r2SCAN+rVV10 gives the (001) surface of Ba2Pt in Pnma an E_vac − EF of 2.42 eV.
HSE06 gives orthorhombic Zn₂Be₃Ge₂Si₃N₁₀ in Pmc2₁ a computed minimum direct energy gap of 4.53 eV.
r2SCAN gives orthorhombic perovskite sodium metatantalate in Pnma a crystallographic density Dx of 7.15 g/cc, an energy relative to competing phases of -56 meV/atom and a cohesive energy (E_coh) of 6.41 eV/atom. In experiments on NaTaO3 (Pnma), the density is 7.119 g/cm³ (perovskite type, X-ray cell volume).
PBEsol predicts that hexagonal Sc₂Tc₃Ga in P6₃/mmc has a computed band gap Eg of 0.00 eV.
r2SCAN gives rhombohedral LiCr₄N₅ in R3̄m a magnetic moment of 0.00 μB per atom.
r2SCAN predicts that monoclinic TiFe₄₀Zn₇ in Cm has an average volume per atom of 12.1 Å3/atom.
HSE06 predicts that rhombohedral actinium phosphide in R3̄m has a computed minimum direct energy gap of 0.85 eV and a computed band gap with SOC of 0.57 eV.
r2SCAN+rVV10 predicts that trigonal cesium aluminum tungstate in P3̄m1 has an E_f of -2.57 eV/atom.
HSE06 predicts that monoclinic Cu₂PdGeO₄ in C2/m has a computed minimum direct energy gap of 2.57 eV and a computed band gap with SOC of 2.28 eV.
r2SCAN+rVV10, against HSE06's band edges gives Te on I's site in RbCa2AsI2 in P-3m1 an EA − EV of 0.45 eV and a deepest defect transition level, from the nearer of the VBM and CBM of 0.45 eV.
r2SCANh predicts that BiRhSn6Ge16O48 in P1 has a computed band gap with SOC of 1.34 eV, a crystallographic density Dx of 5.19 g/cc and an energy relative to competing phases of 100 meV/atom.
HSE06 predicts that W4SiTe8 in F-43m has a computed band gap Eg of 0.00 eV.
HSE06 predicts that La3VO6 in Cmc21 has an E_f of -3.34 eV/atom.
r2SCAN+rVV10 predicts that orthorhombic CsAlTa₄Te₄ in Immm has a Wulff-averaged surface energy of 0.30 J/m², a fraction of the Wulff shape covered by the predominant {hkl} family of 59 %, an ECS flatness of 1.04, an elongation of the Wulff shape of 5.26, an equilibrium morphology sphericity of 0.69 and a formation energy ΔEf for a 5 nm crystallite of -0.529 eV/atom.
HSE06 predicts that rhombohedral Sn₂Mo₃O₈ in R3m has a computed minimum direct energy gap of 2.15 eV and a computed band gap with SOC of 2.10 eV.
r2SCAN predicts that orthorhombic aluminium tetraoxycarbide in Cmc2₁ has a crystallographic density Dx of 2.74 g/cc, an energy relative to competing phases of -2 meV/atom and a cohesive energy (E_coh) of 6.21 eV/atom.
r2SCAN gives CsRh3O6 in C2/m (remark: the magnetic order is undecided) a maximum local magnetic moment of 0.11 μ_B, a magnetic polarization J of 0.04 T, a magnitude of the spin polarisation P at the Fermi energy of 49 % and an energy of the lowest non-ferromagnetic order relative to the ferromagnetic state of 0.0 meV per magnetic atom.
r2SCAN predicts that Ca6RuO8 in Fm-3m (remark: the crystal is unstable) has a decomposition energy per O₂ released of 3.78 eV per molecule.
r2SCAN+rVV10 gives monoclinic LiSn₂O₃(OH)₃ in Cm a crystallographic density Dx of 4.75 g/cc, an energy relative to competing phases of 42 meV/atom and a cohesive energy (E_coh) of 4.36 eV/atom.
r2SCAN+rVV10, averaged at 300 K predicts that orthorhombic GaAl₃Ge₄As₄O₂₄ in Pmm2 has an average hole effective mass of 1.41 m₀.
r2SCAN+rVV10 predicts that trigonal Zr₅PbB₈Bi in P3m1 has an average volume per atom of 13.6 Å3/atom.
r2SCAN gives rhombohedral Ir₂Pt₂Ga₃Ge₄ in R3̄m an average volume per atom of 16.9 Å3/atom.
r2SCAN+rVV10 gives ThNiBN in P4/nmm an average volume per atom of 12.5 Å3/atom.
r2SCAN predicts that orthorhombic CaLa₃Co₄Al₈ in Cmcm has a crystallographic density Dx of 4.99 g/cc, an energy relative to competing phases of 84 meV/atom, a cohesive energy (E_coh) of 4.25 eV/atom and an electronic DOS g(EF) of 0.45 per eV per atom.